First-principles data

Task: estimate the DFT-r2SCAN result for PtCu$_4$ (space group R$\bar{3}$m, #166) (ε$_{biax}$ = +1.5% in the (0001) plane, all other strains zero).
Answer: electronic density of states near the Fermi level (within about 0.2 eV) 0.332 states/eV per atom, total energy per atom referenced to zero strain 7.148 meV atom⁻¹ and average in-plane normal stress (+ tensile, − compressive) 6.158 GPa

Task: estimate the DFT-PBEsol result for NbMo2 (space group P-3m1) (+1.2% biaxial strain in the (0001) plane).
Answer: electronic density of states near the Fermi level (within about 0.2 eV) 0.550 states/eV per atom and average in-plane normal stress (+ tensile, − compressive) 4.071 GPa

Task: estimate the DFT-PBE result for MoTiSi$_2$ (space group P$\bar{6}$m2, #187).
Answer: electronic density of states near the Fermi level (within about 0.2 eV) 0.472 states/eV per atom, mean Fermi speed 3.936 10⁵ m/s, Voigt–Reuss–Hill shear modulus 78.88 GPa, isotropic Young's modulus in the Voigt–Reuss–Hill (VRH) scheme 203.0 GPa, C11 207.9 GPa and C12 98.21 GPa

Task: estimate the PW91 result for VMnNi$_6$ (space group Pmm2, #25).
Answer: electronic density of states near the Fermi level (within about 0.2 eV) 0.816 states/eV per atom, spin polarization around the Fermi energy -0.27 % and largest on-site spin moment 2.929 μ_B

Q: What does DFT-PBE give for Fe4Co3Ni (space group Pmm2) (+1% biaxial strain in the (010) plane)?
A: The electronic density of states near the Fermi level (within about 0.2 eV) is 0.988 states/eV per atom, the spin polarization around the Fermi energy is -66.36 % and the largest on-site spin moment is 2.584 μ_B.

Q: What does DFT-PBEsol give for fcc Cu?
A: The electronic density of states near the Fermi level (within about 0.2 eV) is 0.296 states/eV per atom, the mean Fermi speed is 10.98 10⁵ m/s, the Voigt–Reuss–Hill shear modulus is 58.59 GPa, the isotropic Young's modulus in the Voigt–Reuss–Hill (VRH) scheme is 157.1 GPa, the C11 is 204.2 GPa and the C12 is 144.3 GPa.
When it is measured, the shear modulus is 46 GPa (298 K, annealed), the Young's modulus is 130 GPa (fcc), the C11 is 168.4 GPa (cubic, single crystal, 298 K) and the C12 is 121.4 GPa (fcc).

Task: estimate the WC result for NaCuO2 (space group P4/mmm).
Answer: electronic density of states near the Fermi level (within about 0.2 eV) 0.870 states/eV per atom and mean Fermi speed 2.557 10⁵ m/s

Q: What does DFT-PBE give for HfTa$_3$C$_2$N$_2$ (space group P3m1, #156) (uniaxial [0001] strain of -0.8%)?
A: The electronic density of states near the Fermi level (within about 0.2 eV) is 0.418 states/eV per atom, the total energy per atom referenced to zero strain is 0.981 meV atom⁻¹ and the σ (uniaxial, tension positive) is -3.845 GPa.

Task: estimate the DFT-PBE result for ZrSi$_3$C$_2$Ge$_2$ (space group Cmm2, #35).
Answer: electronic density of states near the Fermi level (within about 0.2 eV) 0.247 states/eV per atom

Task: estimate the WC result for TaRu$_3$ (space group Pm$\bar{3}$m, #221).
Answer: electronic density of states near the Fermi level (within about 0.2 eV) 1.152 states/eV per atom and mean Fermi speed 4.684 10⁵ m/s

Task: estimate the DFT-PBE result for VMgAs (space group Fmm2, #42).
Answer: electronic density of states near the Fermi level (within about 0.2 eV) 0.957 states/eV per atom, spin polarization around the Fermi energy 17.89 % and largest on-site spin moment 0.931 μ_B

Task: estimate the DFT-PBEsol result for L21 AuCuZn$_2$.
Answer: electronic density of states near the Fermi level (within about 0.2 eV) 0.247 states/eV per atom and mean Fermi speed 13.53 10⁵ m/s

Q: What does rev-vdW-DF2 give for Hf$_2$S$_2$SeTe (space group P3m1, #156)?
A: The electronic density of states near the Fermi level (within about 0.2 eV) is 0.350 states/eV per atom.

Task: estimate the DFT-PBEsol result for Cr$_3$CoAs$_4$ (space group P2/m, #10).
Answer: electronic density of states near the Fermi level (within about 0.2 eV) 0.760 states/eV per atom, spin polarization around the Fermi energy 0.21 % and largest on-site spin moment 2.210 μ_B

Q: What does DFT-PBEsol give for NaHg$_2$ (space group Fd$\bar{3}$m, #227)?
A: The electronic density of states near the Fermi level (within about 0.2 eV) is 0.360 states/eV per atom.

Task: estimate the PBEsol+U result for RuVO$_4$ (space group Cmmm, #65) (ε$_{biax}$ = +1% in the (001) plane, all other strains zero).
Answer: electronic density of states near the Fermi level (within about 0.2 eV) 0.567 states/eV per atom, total energy per atom referenced to zero strain 3.283 meV atom⁻¹ and average in-plane normal stress (+ tensile, − compressive) 6.058 GPa